First-principles data

Measurements on KNH2 (P21/m) find a formation enthalpy of -28.3 kcal/mol (298 K). Calculations on KNH2 (potassium amide) (#11) with r2SCAN meta-GGA yield a ΔEf of -0.4 eV/atom.